Within PET-OMat-S (machine-learned potential), HfTi7Si8 in Pm is found to have a lowest optical phonon frequency at Γ (imaginary shown as negative) of 120.3 cm⁻¹.